diffusion of the pair of substitutional Mo and a vacancy on Al sites along the Σ5 (310)[001] symmetric tilt grain boundary in CsCl-type IrAl was studied in r2SCAN (remark: not checked against measurements; not relaxed in its magnetic state), where its defect segregation energy with respect to bulk IrAl (negative = bound) equals -1.48 eV.